First-principles data

Within r²SCAN, orthorhombic ErTiC$_4$ (space group No. 47) (in the unit cell of ErHfC$_4$) is found to have a net magnetization of 0.47 μB/atom.